First-principles data

[r2SCAN ΔSCF on r2SCAN+rVV10 geometries] clean Pt(111), Cl atom (bonded to 3 Pt of the surface) of the adsorbed product of the step MoOCl4 → MoOCl3* + Cl*, coverage = 0.94/nm2 (remark: its lab check passed, but had no case like this; the program warned about the relaxation's electronic state; the product may have lower forms): core-level Cl 2p3/2 binding energy (from the Fermi level, calibrated to one measured line) = 198.49 eV
[r2SCAN ΔSCF on r2SCAN+rVV10 geometries] pristine (0001) facet of hexagonal-phase La2O3, Cl atom (bonded to 3 La of the surface) of reacted SiCl4 (split into Cl3Si (on La and O) and Cl (on La)), coverage = 0.83/nm2 (remark: its lab check passed, but had no case like this; other products may be lower; a little less sure, as it converged slowly): core-level Cl 2p3/2 binding energy (from the vacuum level of the adsorbate-free surface, calibrated to one measured line) = 202.31 eV
[PBEsol ΔSCF on r2SCAN+rVV10 geometries] aminated monoclinic HfO2(001), with 3.8 bridging NH2 and 3.8 bridging OH per nm², Cl atom (bonded to B, and to Hf of the surface; accepting an H bond from N) of intact adsorbed BCl3, coverage 0.95 per nm² (remark: its lab check passed, but had no case like this; the surface is metastable, as it has a lower form): core-level Cl 2p3/2 binding energy (from the vacuum level of the adsorbate-free surface, calibrated to one measured line) = 203.63 eV
[HSE06 ΔSCF on r2SCAN+rVV10 geometries] α-quartz SiO2(10-10) with 7.6 vicinal silanols per nm², Cl atom (bonded to Al; accepting an H bond from O; one of 2 alike) of intact adsorbed AlCl3, coverage = 0.76/nm2 (remark: its lab check passed, but had no case like this): core-level Cl 2p3/2 binding energy (from the vacuum level of the adsorbate-free surface, calibrated to one measured line) = 205.04 eV
[PBEsol ΔSCF on r2SCAN+rVV10 geometries] hydroxylated α-Al2O3(0001), with 15.3 bridging OH per nm², Cl atom (in ClHSi; bonded to Si; accepting an H bond from O) of the adsorbed product of the step O-H* + O-SiHCl2* → (O)2SiHCl* + HCl (earlier: SiHCl3 binds at O-H and loses Cl as HCl), coverage 0.73 per nm² (remark: its lab check passed, but had no case like this; the product may have lower forms): core-level Cl 2p3/2 binding energy (from the vacuum level of the adsorbate-free surface, calibrated to one measured line) = 203.09 eV
[PBEsol ΔSCF on r2SCAN+rVV10 geometries] (2×1)-reconstructed Si0.5Ge0.5(100) with each dimer atom capped by a single Cl, Cl atom (bonded to Si of the surface) of reacted ClF3 (split into Cl (on Si) and 3 × F (on Si)), coverage = 0.82/nm2 (remark: one random arrangement of the alloy; other products may be lower): core-level Cl 2p3/2 binding energy (from the vacuum level of the adsorbate-free surface, calibrated to one measured line) = 205.29 eV
[PBEsol ΔSCF on r2SCAN+rVV10 geometries] bare C54-TiSi2(001), Cl atom (bonded to Si) of intact adsorbed SiH3Cl, coverage 0.64 per nm² (remark: its lab check passed, but had no case like this; the thin slab distorts; the surface is metastable, as it has a lower form; at best metastable, as a reacted form is lower): core-level Cl 2p3/2 binding energy (from the Fermi level, calibrated to one measured line) = 198.75 eV
[HSE06 ΔSCF on r2SCAN+rVV10 geometries] Cl-covered Si(100)-p(2×1) with all dimers doubly occupied (one Cl per dimer Si), surface Cl atom (bonded to Ti of the adsorbate; 0.8 Å below the adsorbate-free surface's top heavy atom) beside reacted Ti(OMe)4 (turned into C4H12ClO4Ti (with Cl from the slab, on Si)), coverage = 0.85/nm2 (remark: its lab check passed, but had no case like this; other products may be lower): core-level Cl 2p3/2 binding energy (from the vacuum level of the adsorbate-free surface, calibrated to one measured line) = 203.58 eV
[RPBE ΔSCF on r2SCAN+rVV10 geometries] clean Cu(111), Cl atom (bonded to W) of intact adsorbed WCl5, coverage = 1.14/nm2 (remark: its lab check passed, but had no case like this; may be in another magnetic state; a charge-transfer final state, so the main line may lie higher): core-level Cl 2p3/2 binding energy (from the Fermi level, calibrated to one measured line) = 197.36 eV
[r2SCAN ΔSCF on r2SCAN+rVV10 geometries] a-Ta2O5 with OH coverage of 4.7 nm⁻², Cl atom (no bond to the surface; accepting 3 H bonds from O) of reacted SiMe3Cl (split into C3H9Si (on O) and Cl (with no bond to the surface)), coverage = 0.79/nm2 (remark: its lab check passed, but had no case like this; one small patch, and a learned potential made the glass; the surface is metastable, as it has a lower form; other products may be lower): core-level Cl 2p3/2 binding energy (from the vacuum level of the adsorbate-free surface, calibrated to one measured line) = 202.03 eV
[PBEsol ΔSCF on r2SCAN+rVV10 geometries] hydroxylated m-ZrO2(001) slab with 7.5 bridge-bonded OH per nm² of surface, Cl atom (in Cl2HHfO; bonded to Hf; accepting an H bond from O; one of 2 alike) of the adsorbed product of the step O-HfCl3* + H2O → O-HfCl2(OH)* + HCl (earlier: HfCl4 binds at O-H and loses Cl as HCl), coverage = 0.93/nm2 (remark: its lab check passed, but had no case like this; the product may have lower forms): core-level Cl 2p3/2 binding energy (from the vacuum level of the adsorbate-free surface, calibrated to one measured line) = 203.26 eV
[PBEsol ΔSCF on r2SCAN+rVV10 geometries] clean (100)-oriented TiN surface, Cl atom (bonded to Hf, and to Ti of the surface; one of 2 alike) of intact adsorbed HfCp2Cl2, coverage = 0.86/nm2 (remark: its lab check passed, but had no case like this): core-level Cl 2p3/2 binding energy (from the Fermi level, calibrated to one measured line) = 199.47 eV
[HSE06 ΔSCF on r2SCAN+rVV10 geometries] pristine p(2×2)-reconstructed Ge(100) with buckled dimers, Cl atom (bonded to Al; one of 2 alike) of intact adsorbed AlCl3, coverage = 0.78/nm2 (remark: its lab check passed, but had no case like this): core-level Cl 2p3/2 binding energy (from the vacuum level of the adsorbate-free surface, calibrated to one measured line) = 203.55 eV
[r2SCAN ΔSCF on r2SCAN+rVV10 geometries] clean Rh(111), Cl atom (in Cl2OW; bonded to W, and to Rh of the surface) of reacted WOCl4 (split into Cl2OW (on Rh) and 2 × Cl (on Rh)), coverage = 1.01/nm2 (remark: its lab check passed, but had no case like this; other products may be lower): core-level Cl 2p3/2 binding energy (from the Fermi level, calibrated to one measured line) = 198.82 eV
[HSE06 ΔSCF on r2SCAN+rVV10 geometries] hydroxylated bixbyite In2O3(111) surface with 3.4 bridging OH groups per nm², Cl atom (in AlCl2; bonded to Al; accepting an H bond from O) of the adsorbed product of the step O-H* + AlCl3 → O-AlCl2* + HCl, coverage = 0.56/nm2 (remark: its lab check passed, but had no case like this; the product may have lower forms): core-level Cl 2p3/2 binding energy (from the vacuum level of the adsorbate-free surface, calibrated to one measured line) = 203.63 eV
[r2SCAN ΔSCF on r2SCAN+rVV10 geometries] fluorinated bixbyite Y2O3(111), with 3.1 bridging F per nm², Cl atom (bonded to 3 Y of the surface) of reacted MoO2Cl2 (split into ClMoO2 (on O and Y) and Cl (on Y)), coverage 0.52 per nm² (remark: its lab check passed, but had no case like this; other products may be lower): core-level Cl 2p3/2 binding energy (from the vacuum level of the adsorbate-free surface, calibrated to one measured line) = 203.07 eV
[PBEsol ΔSCF on r2SCAN+rVV10 geometries] clean (100)-oriented MgO surface, Cl atom (bonded to Ta) of intact adsorbed TaCl5, coverage = 0.71/nm2 (remark: its lab check passed, but had no case like this; a bond of the surface opens): core-level Cl 2p3/2 binding energy (from the vacuum level of the adsorbate-free surface, calibrated to one measured line) = 202.93 eV
[PBEsol ΔSCF on HSE06 geometries] orthorhombic Hf0.5Zr0.5O2(100)/amorphous SiO2 stack, added Cl atom (bonded to 1 Zr at 2.40 Å and 2 Hf at 2.52 to 2.83 Å; 0.6 Å into the orthorhombic Hf0.5Zr0.5O2 from the interface) at an O vacancy with added Cl (charge +1; 0.6 Å into the orthorhombic Hf0.5Zr0.5O2 from the interface) in a stack (remark: atoms' shifts narrowly missed their lab check; one small model of the interface; the alloy is an ordered stand-in): core-level Cl 2p3/2 binding energy (from the valence band maximum of orthorhombic Hf0.5Zr0.5O2, calibrated to one measured line) = 197.59 eV
[r2SCAN ΔSCF on r2SCAN+rVV10 geometries] (0001) surface of ruthenium with every fcc hollow occupied by one hydrogen atom, Cl atom (bonded to P; one of 3 alike) of intact adsorbed PCl3, coverage = 0.99/nm2 (remark: its lab check passed, but had no case like this): core-level Cl 2p3/2 binding energy (from the Fermi level, calibrated to one measured line) = 199.40 eV
[r2SCAN ΔSCF on r2SCAN+rVV10 geometries] clean (10-10)-oriented GaN surface, Cl atom (bonded to Si; Cl-Si 2.03 Å) of intact adsorbed Si2Cl6, coverage = 1.01/nm2 (remark: its lab check passed, but had no case like this; partly dissociated, with a bond stretched by over 18%; at best metastable, as a reacted form is lower): core-level Cl 2p3/2 binding energy (from the vacuum level of the adsorbate-free surface, calibrated to one measured line) = 205.30 eV
[PBEsol ΔSCF on r2SCAN+rVV10 geometries] pristine NiSi(010) in the Pnma setting with b as the smallest lattice parameter, Cl atom (bonded to Ga, and to Ni of the surface) of intact adsorbed GaCl3, coverage = 0.89/nm2 (remark: its lab check passed, but had no case like this; the thin slab distorts; the surface is metastable, as it has a lower form; partly dissociated, with a bond stretched by over 18%; at best metastable, as a reacted form is lower): core-level Cl 2p3/2 binding energy (from the Fermi level, calibrated to one measured line) = 198.60 eV
[RPBE ΔSCF on r2SCAN+rVV10 geometries] bare W(110), Cl atom (in Cl3Ti; bonded to Ti) of the adsorbed product of the step TiCl4 → TiCl3* + Cl*, coverage 0.88 per nm² (remark: its lab check passed, but had no case like this; the product may have lower forms): core-level Cl 2p3/2 binding energy (from the Fermi level, calibrated to one measured line) = 198.35 eV
[r2SCAN ΔSCF on r2SCAN+rVV10 geometries] AlN(10-10) with coadsorbed NH2 and H, one on each first-layer Al and N atom, respectively, Cl atom (bonded to Si; one of 2 alike) of intact adsorbed SiCl4, coverage = 1.08/nm2 (remark: its lab check passed, but had no case like this): core-level Cl 2p3/2 binding energy (from the vacuum level of the adsorbate-free surface, calibrated to one measured line) = 202.12 eV
[PBEsol ΔSCF on r2SCAN+rVV10 geometries] bare, unpassivated (101) surface of the anatase polymorph of TiO2, Cl atom (bonded to 3 F, and to O of the surface) of intact adsorbed ClF3, coverage = 0.86/nm2 (remark: its lab check passed, but had no case like this; at best metastable, as a reacted form is lower; less sure, as electrons probably drifted into a level that the hole pulls down; functionals disagree widely): core-level Cl 2p3/2 binding energy (from the vacuum level of the adsorbate-free surface, calibrated to one measured line) = 209.24 eV
[HSE06 ΔSCF on r2SCAN+rVV10 geometries] ZnO(0001) (wurtzite, hydroxylated, 5.6 bridging OH/nm²), Cl atom (bonded to Cl) of intact adsorbed Cl2, coverage = 0.92/nm2 (remark: its lab check passed, but had no case like this; the slab has an unscreened polarization field; partly dissociated, with a bond stretched by over 18%; the slab's own field lowers the top's lines by roughly 0.2 eV against the substrate's; at best metastable, as a reacted form is lower; a bond of the surface opens; less sure, as electrons probably drifted into a level that the hole pulls down): core-level Cl 2p3/2 binding energy (from the vacuum level of the adsorbate-free surface, calibrated to one measured line) = 201.89 eV
[RPBE ΔSCF on r2SCAN+rVV10 geometries] clean Ta(110), Cl atom (bonded to 3 Ta of the surface) of the adsorbed product of the step AlCl3 → AlCl2* + Cl*, coverage = 0.81/nm2 (remark: its lab check passed, but had no case like this; the product may have lower forms): core-level Cl 2p3/2 binding energy (from the Fermi level, calibrated to one measured line) = 199.75 eV
[RPBE ΔSCF on r2SCAN+rVV10 geometries] clean Al(111), Cl atom (in Cl5Si2; bonded to Si, and to Al of the surface) of reacted Si2Cl6 (split into Cl5Si2 (on Al) and Cl (on Al)), coverage = 0.91/nm2 (remark: its lab check passed, but had no case like this; other products may be lower): core-level Cl 2p3/2 binding energy (from the Fermi level, calibrated to one measured line) = 199.37 eV
[PBEsol ΔSCF on r2SCAN+rVV10 geometries] bare Ir(111), Cl atom (bonded to 3 Ir of the surface) of the adsorbed product of the step MoCl5 → MoCl4* + Cl*, coverage 0.98 per nm² (remark: its lab check passed, but had no case like this; the product may have lower forms): core-level Cl 2p3/2 binding energy (from the Fermi level, calibrated to one measured line) = 198.81 eV
[HSE06 ΔSCF on r2SCAN+rVV10 geometries] clean β-Si3N4(0001) slab, Cl atom (bonded to Si, and to Si of the surface; Cl-Si 2.18 Å, Cl-surface Si 2.19 Å; one of 2 alike) of intact adsorbed Si2Cl6, coverage = 0.67/nm2 (remark: its lab check passed, but had no case like this; the surface is metastable, as it has a lower form; partly dissociated, with a bond stretched by over 18%; at best metastable, as a reacted form is lower): core-level Cl 2p3/2 binding energy (from the vacuum level of the adsorbate-free surface, calibrated to one measured line) = 205.96 eV
[r2SCAN ΔSCF on r2SCAN+rVV10 geometries] clean (110)-oriented GaAs surface, Cl atom (bonded to B; Cl-B 1.80 Å) of intact adsorbed BCl3, coverage = 0.74/nm2 (remark: its lab check passed, but had no case like this): core-level Cl 2p3/2 binding energy (from the vacuum level of the adsorbate-free surface, calibrated to one measured line) = 204.13 eV